DFT results

DFT-LDA gives monoclinic BaPbIn₄O₈ in P2/m (remark: doubtful: it includes the strain energy of another functional's geometry) an enthalpy of mixing ΔH_mix from the R-3m end members PbIn₂O₄ and BaIn₂O₄ of -9.290 meV atom⁻¹.